Calculated properties

When an O atom (bonded to 3 In and 1 Ga; 2.59 Å from the defect) at an O vacancy (charge 0; the missing O was bonded to 4 In; nearest metals In at 1.6 Å, In at 2.2 Å, In at 2.2 Å, In at 2.6 Å and In at 3.6 Å) in amorphous InGaO_x (In/Ga = 2/1) is calculated with DFT-r2SCAN (remark: such values missed their lab check; a learned potential made the glass), the ¹⁷O C_Q is 2.90 MHz and the electric-field-gradient (EFG) asymmetry η is 0.79.
We ran DFT-r2SCAN on an O atom (bonded to 4 In; 2.95 Å from the defect) at an O vacancy holding one H (charge +1; as H on metal; the missing O was bonded to 3 In and 1 Zn; nearest metals In at 2.1 Å, In at 2.2 Å, In at 2.6 Å, Zn at 3.3 Å and In at 3.4 Å) in amorphous InZnO_x (In/Zn = 5/1) (remark: such values missed their lab check; a learned potential made the glass; the sign means little, as η is near 1) and found that its ¹⁷O C_Q is 1.26 MHz and its electric-field-gradient (EFG) asymmetry η is 0.92.